compound, space group, theory, result
rhombohedral K₄NiAs₂, R3̄m, r2SCAN+rVV10, "in-plane (ab) hole effective mass 2.3 m₀; m*_h,∥c 13 m₀"
CsNpTeSe, R3m, r2SCAN+rVV10, electron band mass 0.58 m₀
monoclinic KAu(SeO₄)₂, C2/m, DFT-r2SCAN, O 2p orbital occupancy per atom 4.8; occupied O 2p band center relative to the valence band maximum -2.50 eV
CaCu2In5, Immm, DFT-r2SCAN, density of states at the Fermi energy 0.26 per eV per atom
NbAs, Pnma, DFT-r2SCAN, Im ε_inter at ħω = 3 eV 15; Im ε_inter at ħω = 5 eV 14
V4O5F7, P1, r2SCAN+U, V–O nearest-neighbor distance 1.60 Å; V–F nearest-neighbor distance 1.89 Å
orthorhombic Li₁₁Co₂O₈, Pmm2, r2SCAN+U, Neel temperature 8.9 K; mean-field ordering temperature 14 K; Curie–Weiss θ -0.69 K; magnon bandwidth W 1.9 meV; maximum magnon velocity 1.3 km/s
monoclinic (C₂H₅N₄)(NO₃), Cc, r2SCAN+rVV10, elastic modulus c11 44.8 GPa; elastic modulus c12 13.8 GPa; elastic modulus c13 13.2 GPa; elastic modulus c22 18.6 GPa; elastic modulus c23 17.3 GPa; elastic modulus c33 28.0 GPa